Formula & Symmetry & Method & Result \\
\hline
Ra2Cu(PO4)2 & C2/m & r2SCAN+U & calculated least direct gap 2.48 eV; calculated band gap with spin-orbit coupling 2.44 eV \\
SrTlGeCl5 & C2/c, No. 15 & r2SCAN+rVV10 & formation energy -1.7 eV per atom \\